DFT results

AlH2(CH3) adsorbed on Al/Cu-terminated η2-CuAl(001) (axes b < c < a) was studied in rev-vdW-DF2, where its minimum adsorbate–surface Al–Cu distance equals 2.61 Å, its nearest-neighbor distance from adsorbate Al to surface Al equals 2.71 Å, its minimum adsorbate–surface H–Al distance equals 1.72 Å, its length of the Al–C bond in the adsorbed state equals 1.97 Å, its length of the C–H bond in the adsorbed state equals 1.10 Å and its maximum Al–H bond distance in the adsorbate equals 1.77 Å.